First-principles data

Q: What does PBEsol on r²SCAN geometries give for Hf on Mo's site in amorphous MoN (mean over sites) (remark: not checked against measurements; a learned potential made the glass; some hops don't start from their lowest state; sites were chosen for an easy hop of the host's atom)?
A: The barrier to hop into a neighbouring Mo vacancy is 0.73 eV.